* O at the asymmetric 35.4° grain boundary (1 -4 1)/(-11 -4 5) (Σ27) in fcc Cu, lowest configuration found in the search, areal density 2.46 solute atoms/nm²: RPBE (remark: not checked against measurements; the solute changed the boundary's structure; includes a gain of the host's own) segregation energy from its most stable site in bulk Cu (negative if bound) (mean per solute atom) -1.16 eV